We ran SCAN+rVV10 on rhombohedral NbCoO3 in R-3 (remark: not the ground state) and found that its largest spin moment on one atom is 2.047 μB. When rhombohedral MoVF6 in R-3 (+2.25% uniaxial strain along [11-20]) is calculated with HISS, the largest spin moment on one atom is 2.038 μB, the energy relative to the unstrained cell is 0.714 meV/atom and the uniaxial stress, positive in tension is 0.730 GPa. When trigonal RuMn2C6N6 in P-31m is calculated with r²SCANh (remark: not the ground state), the largest spin moment on one atom is 4.547 μB. When cubic NiS2 (nickel disulfide) in Pa-3 (on the lattice of AgS2) is calculated with r²SCAN, the largest spin moment on one atom is 1.507 μB. As measured, unstrained NiS2 (phase not stated) has an ordered moment of 1.17 μB (for Ni, antiferromagnetic phase). When monoclinic VAlGaInAs4 in Pm (+2.4% uniaxial strain along [100], other dimensions held) is calculated with r²SCAN, the largest spin moment on one atom is 1.947 μB, the energy relative to the unstrained cell is 4.796 meV/atom and the uniaxial stress, positive in tension is 2.598 GPa. When CrAlS3 in Cmc21 (on the lattice of CrAlSe3) is calculated with HSE06, the largest spin moment on one atom is 3.082 μB. When GdScO3 in Pnma (+3% uniaxial strain along [100]) is calculated with PBEsol+SOC, the largest spin moment on one atom is 6.741 μB and the largest orbital moment on one atom, in size is 0.017 μB. We ran SCAN+rVV10 on monoclinic RhRb4O4 in C2/m and found that its largest spin moment on one atom is 1.620 μB.